First-principles data

gas-phase reaction Ag(hfac)(NCMe) → Ag(hfac) + MeCN, NCMe: acetonitrile, hfac: hexafluoroacetylacetonato / PBE0-D3(BJ) / R(Ag-N_LG) in the reactant, LG = leaving group: 2.097 Å / summed Wiberg-Mayer bond order to the departing ligand: 0.32 / inverse compliance constant of the breaking bond: 103 N/m / atoms-in-molecules (AIM) charge on the leaving ligand in the reactant: 0.08 e / unrelaxed electronic dissociation energy: 107 kJ/mol
bare Cu(110), reaction BuSH → SBu* + H* (by S-H scission; BuSH = butanethiol), 1.08 nm² cell / RPBE//r2SCAN+rVV10 (remark: r2SCAN+rVV10 missed its lab check on barriers) / activation barrier relative to the adsorbed state: 0.40 eV / ΔE‡ relative to the separated reactants: 0.45 eV
anatase TiO2 with 1 N for O and 1 interstitial H in 16 formula units, lowest arrangement found, stress-free, space group Pm, the ideal anatase cell's axes a ≤ b, single domain at 0 K and fixed strain / DFT-PBEsol (remark: the same calculation in r2SCAN+rVV10 missed its lab check) / ΔD/(ε0 ΔE) along b between E = ±1 MV/cm: 63.1 / change in polarization along b on applying 1 MV/cm: 5.49 μC/cm2 / ESD at 1 MV/cm along b: 2.73 J/cm³
one added water molecule (whole or as two hydroxyls) in amorphous In-Ga oxide (In:Ga = 3:1), mean over sites beside voids, Fermi level at the conduction band minimum, against water vapour / HISS (remark: a learned potential made the glass; not checked against measurements, and a related check on crystals missed; without dispersion) / formation energy (charge 0, as two hydroxyls): -1.02 eV / formation energy (charge 0, as a whole molecule): -0.33 eV